Formula & Space group & Functional & Bulk modulus B [GPa] \\
\hline
In₂PSb & R3m & HSE06 & 53 \\
TiTaRe₂ & Pmmm & SevenNet-l3i5 (machine-learned potential) & 250 \\
FeB-type HfSi & Pnma & PET-OMAD-S (machine-learned potential) & 144 \\
CuGaGe & F4̄3m & PET-OMAD-S (machine-learned potential) & 85 \\
CaPbMo2O8 & I-4 & PBEsol & 77 \\
WIn₂SbO₈ & Cmmm & SevenNet-0 (machine-learned potential) & 177 \\
BaSr₃Pd₄Ag₂ & C2 & PBEsol & 61 \\
Zn₃Ga₅ & R3̄m & MACE-MPA-0 (machine-learned potential) & 51 \\